| Crystal | Space group | System | Method | Remark | Formation energy E$_{f}$ [eV] |
|---|---|---|---|---|---|
| trigonal ordered Hf$_{0.8}$Zr$_{0.2}$S$_{0.2}$Se$_{1.8}$ | P3m1 | neutral Zr on the Hf site (site 2 of 4), 45-atom supercell, elemental reference states | r2SCAN+D3(BJ)-ATM | doubtful: it includes the strain energy of another functional's geometry | -0.07 |
| tetragonal YRhBC | P4/nmm | neutral Rh monovacancy, 32-atom supercell, elemental reference states | DFT (PBEsol) | - | 1.13 |
| hexagonal ordered NbS$_{0.5}$Se$_{1.5}$ | P$\bar{6}$m2 | neutral interstitial N, 36-atom supercell, elemental reference states | TM | doubtful: it includes the strain energy of another functional's geometry | 0.94 |
| rhombohedral KNa$_{2}$BiBr$_{6}$ | R3 | neutral Na monovacancy (site 2 of 2), 30-atom supercell, elemental reference states | DFT (LDA) | doubtful: it includes the strain energy of another functional's geometry | 4.25 |
| orthorhombic Sc$_{2}$ZrNiCu$_{2}$Al$_{3}$ | Amm2 | neutral Zr on the Cu site, 36-atom supercell, elemental reference states | hybrid DFT (HSE06) | doubtful: it includes the strain energy of another functional's geometry | 2.90 |
| orthorhombic La$_{2}$Au$_{3}$Cu | Pmm2 | neutral Cu on the Au site (next to 3 Au), 24-atom supercell, elemental reference states | r2SCAN+SOC | doubtful: it includes the strain energy of another functional's geometry | 0.98 |
| monoclinic Li$_{4}$Ca$_{3}$Si$_{2}$N$_{6}$ | C2/m | neutral Ca monovacancy (12-fold site), 30-atom supercell, elemental reference states | r2SCAN+D3(BJ) | doubtful: it includes the strain energy of another functional's geometry | 5.30 |
| CrNi2 | I4/mmm | neutral Cr vacancy, 27-atom cell, Ni-rich | r2SCAN+rVV10 | doubtful: it includes the strain energy of another functional's geometry | 2.17 |
| YbMgSn | P31m | neutral Yb vacancy, 27-atom cell, from the pure elements | optB86b-vdW | doubtful: it includes the strain energy of another functional's geometry | 2.75 |
| rhombohedral ordered InP$_{0.375}$As$_{0.5}$Sb$_{0.125}$ | R3m | neutral In monovacancy (site 8 of 8), 48-atom supercell, elemental reference states | DFT (LDA) | doubtful: it includes the strain energy of another functional's geometry | 4.30 |
| VOF | P41212 | neutral Li interstitial, 24-atom cell, from the pure elements | r2SCAN+rVV10 | doubtful: it includes the strain energy of another functional's geometry | -0.90 |
| MoVS$_{4}$ | - | neutral vanadium on the Mo site in a sheet, 36-atom supercell, elemental reference states | DFT (LDA) | doubtful: it includes the strain energy of another functional's geometry | -0.07 |
| PdCo2Ta4Se12 | - | neutral Se vacancy (site 6 of 6) in a sheet, 38-atom cell, from the pure elements | DFT (r2SCAN) | doubtful: it includes the strain energy of another functional's geometry | 2.42 |
| monoclinic LiLa$_{2}$RuO$_{6}$ | P2$_{1}$/c | neutral La monovacancy, 40-atom supercell, elemental reference states | DFT (PBEsol) | not the ground state | 9.86 |
| Pd3Au2In2 | R-3m | neutral In vacancy, 28-atom cell, from the pure elements | hybrid DFT (HSE06) | doubtful: it includes the strain energy of another functional's geometry | 2.26 |
| tetragonal ordered Hf$_{1.5}$Ti$_{0.5}$CN | P4/mmm | neutral Ti on the Hf site (next to 2 C and 4 N), 32-atom supercell, elemental reference states | hybrid DFT (HSE06) | doubtful: it includes the strain energy of another functional's geometry | 0.41 |
| Hf3Nb4C2N5 | Cm | neutral N vacancy (site 3 of 5), 42-atom cell, from the pure elements | rev-vdW-DF2 | doubtful: it includes the strain energy of another functional's geometry | 3.30 |
| ScMoB2 | Amm2 | neutral Mo vacancy, 28-atom cell, from the pure elements | MACE-MPA-0 (machine-learned potential) | - | 2.75 |
| LuCrO4 | I41/amd | neutral Cr vacancy, 36-atom cell, from the pure elements | DFT (r2SCAN) | - | 10.75 |
| monoclinic Sc$_{8}$PdCu$_{2}$ | C2/m | neutral Cu monovacancy, 33-atom supercell, elemental reference states | r2SCAN+D3(BJ)-ATM | - | 1.40 |
| tetragonal Cd$_{3}$Se$_{2}$Te | I$\bar{4}$m2 | neutral Se monovacancy, 30-atom supercell, elemental reference states | SOGGA | doubtful: it includes the strain energy of another functional's geometry | 2.99 |
| monoclinic WMo$_{2}$Ge$_{3}$Si$_{3}$ | Cm | neutral Ge monovacancy (next to 3 Mo, 5 Si and 2 W), 27-atom supercell, elemental reference states | hybrid DFT (HSE06) | doubtful: it includes the strain energy of another functional's geometry | 3.09 |
| monoclinic SnGe$_{7}$Si$_{4}$ | Pm | neutral interstitial H, 24-atom supercell, elemental reference states | revTPSS | doubtful: it includes the strain energy of another functional's geometry | 1.28 |
| tetragonal Pd$_{5}$Cu$_{4}$ | I4/mmm | neutral interstitial O, copper-rich, 27 atoms/cell | DFT (PBEsol) | doubtful | 0.32 |
| hexagonal Y$_{6}$Ga$_{2}$Al | P$\bar{6}$2m | neutral Y monovacancy (12-fold site), 27-atom supercell, elemental reference states | SOGGA | doubtful: it includes the strain energy of another functional's geometry | 1.66 |
| tetragonal LiCuAl$_{2}$Se$_{4}$ | I$\bar{4}$ | neutral Al on the Cu site, 64-atom supercell, elemental reference states | hybrid DFT (HSE06) | doubtful: it includes the strain energy of another functional's geometry | 2.63 |
| Cs2NaMnH6 | P-3m1 | neutral H vacancy, 30-atom cell, from the pure elements | DFT (PBEsol) | - | 0.90 |
| tetragonal Ba$_{2}$Sr$_{2}$Pd | P4/mmm | neutral interstitial H, 30-atom supercell, elemental reference states | hybrid DFT (HSE06) | doubtful: it includes the strain energy of another functional's geometry | -0.53 |
| GaAl4P4As | Cm | neutral Ga interstitial, 30-atom cell, from the pure elements | DFT (PBEsol) | - | 3.00 |
| tetragonal Sc$_{2}$Pt$_{4}$ZnSi$_{3}$ | P$\bar{4}$m2 | neutral Zn on the Si site (8-fold site), 30-atom supercell, elemental reference states | DFT (PBEsol) | - | 0.68 |
| Ba2Pd6AuB | R-3m | neutral B vacancy, 40-atom cell, from the pure elements | DFT (r2SCAN) | doubtful | 1.64 |
| trigonal ordered W$_{0.5}$Mo$_{0.5}$SSe$_{0.5}$Te$_{0.5}$ | P3m1 | neutral Te monovacancy (site 2 of 2), 36-atom supercell, elemental reference states | vdW-DF2 | doubtful: it includes the strain energy of another functional's geometry | -0.46 |